Task: estimate the DFT (LDA) result for an orthorhombic CrHfP(001) slab in Pnma (t_film = 14.9 Å).
Answer: calculated band gap 0.00 eV

Task: estimate the DFT-HSE06 result for hexagonal Ag5Se in P-62m (remark: doubtful: it includes the strain energy of another functional's geometry).
Answer: formation energy 0.02 eV/atom

Task: estimate the r2SCAN+rVV10 result for a neutral Ca monovacancy (V(Ca)) in tetragonal Ca2Ni3P4 in P-4m2 (36-atom host supercell, chemical potentials taken from the elemental phases).
Answer: formation energy 3.99 eV

Task: estimate the DFT-PBEsol result for a 2D sheet of Bi2S2Se.
Answer: ionization energy 6.38 eV

Task: estimate the DFT-r2SCAN result for a neutral Se monovacancy (V(Se)) in monoclinic AgCsMgSe2 in C2/m (30 atoms per supercell).
Answer: mean outward shift of the defect site's first shell of neighbours -0.258 Å and largest shift of a host atom 0.734 Å

Task: estimate the DFT-PBEsol result for an orthorhombic InN4ScY2(110) slab in Pmm2 (t_film = 8.4 Å).
Answer: ionization energy 3.36 eV

Q: What does DFT (LDA) give for hexagonal FeGa3Mg2 in P63/mmc?
A: The density of states within about 0.4 eV of the Fermi level is 0.576 states/eV per atom, the spin polarisation near the Fermi level is -16.42 % and the largest spin moment on one atom is 0.967 μB.

Task: estimate the vdW-DF-cx result for HfIn7Bi8 in C2 (close pair).
Answer: density of states within about 0.4 eV of the Fermi level 0.505 states/eV per atom

Task: estimate the DFT-r2SCAN result for monoclinic Ge3In8O4Si in C2.
Answer: mean distance from Ge to its 4 nearest neighbours 2.598 Å and mean distance from Si to its 4 nearest neighbours 2.571 Å

Task: estimate the DFT-PBEsol result for Co substituting for Mn in MnPd3Al4 in P4/mmm (1 in 4).
Answer: substitution energy -0.85 eV

Task: estimate the DFT-HSE06 result for an Au-on-Cu substitution (Au(Cu)) in monoclinic Cu2Sr2Zn in C2/m (1 of 14 replaced).
Answer: density of states within about 0.4 eV of the Fermi level 0.458 states/eV per atom

Task: estimate the rMS-RPBEl result for a neutral Al monovacancy (V(Al)) (site 2 of 2) in cubic ordered FeGa0.5Al0.5 in Pm-3m (32-atom host supercell, chemical potentials taken from the elemental phases) (remark: doubtful: it includes the strain energy of another functional's geometry).
Answer: formation energy 1.06 eV

Q: What does DFT-HSE06 give for PbCd3Se3Te in Pmm2?
A: The lattice constant a is 4.489 Å, the lattice constant b is 9.167 Å and the lattice constant c is 6.449 Å.

Q: What does DFT-PBEsol give for Ga substituting for In (site 2 of 3) in Ba2AgZn3In4 in C222 (1 in 12)?
A: The density of states within about 0.4 eV of the Fermi level is 0.528 states/eV per atom.

Q: What does PBEsol+SOC give for CrFeSb4 in P2/m?
A: The density of states within about 0.2 eV of the Fermi level is 0.562 states/eV per atom, the largest spin moment on one atom is 2.881 μB and the largest orbital moment on one atom, in size is 0.026 μB.

Task: estimate the DFT-r2SCAN result for Cs2RbKCd4Sb2As2 in P1.
Answer: energy of mixing from CsRbCd2SbAs and CsKCd2SbAs in the P1 structure -0.494 meV/atom

Task: estimate the DFT-r2SCAN result for Fe substituting for Ge in alpha-cristobalite GeO2 in P41212 (1 in 8).
Answer: substitution energy 2.31 eV

Q: What does DFT-r2SCAN give for a neutral Co-on-Mn antisite in MnRuCoGa in F-43m (32-atom cell, from the pure elements)?
A: The formation energy is 0.46 eV.

Q: What does DFT-r2SCAN give for trigonal Ga2LaPd2Sc in P-3m1?
A: The lattice constant a is 4.456 Å, the lattice constant c is 6.996 Å, the density is 7.399 g/cm³, the mean distance to the nearest neighbour is 2.757 Å and the shortest distance between two atoms is 2.573 Å.

Q: What does PBE0-1/3 give for CsK2CoO2 in I4/mmm?
A: The calculated widest gap near the Fermi level is 3.742 eV, the calculated gap between filled and empty levels is 3.742 eV and the largest spin moment on one atom is 1.918 μB.

Q: What does PET-OMat-S (machine-learned potential) give for tetragonal Cu2Ga2Y in P4/nmm?
A: The formation energy is -0.44 eV/atom.

Q: What does DFT-r2SCAN give for orthorhombic GeMoSiTi in Pmm2?
A: The lattice constant a is 2.998 Å, the lattice constant b is 7.841 Å and the lattice constant c is 5.237 Å.

Q: What does DFT (LDA) give for a tetragonal Ga5SnTi4(110) slab in P4/m (t_film = 17.9 Å)?
A: The work function is 3.80 eV.

Q: What does SG4 give for a monoclinic S5Sc6Se(010) slab in C2/m (t_film = 16.5 Å)?
A: The density of states within about 0.2 eV of the Fermi level is 0.419 states/eV per atom.